Computed values

acetylacetone (enol) adsorbed on bare Rh(111), coverage 1.01 per nm², intact | rev-vdW-DF2 (remark: the same calculation in r2SCAN+rVV10 missed its lab check) | adsorption energy E_ads (negative = exothermic): -1.59 eV
HBr adsorbed on amorphous Al2O3 with 7.2 OH per nm², coverage 0.90 per nm², intact | HSE06-D3//r2SCAN+rVV10 (remark: not checked against measurements; one small patch, and a learned potential made the glass; the surface is metastable, as it has a lower form; at best metastable, as a reacted form is lower in r2SCAN+rVV10) | adsorption energy E_ads (negative = exothermic): -0.54 eV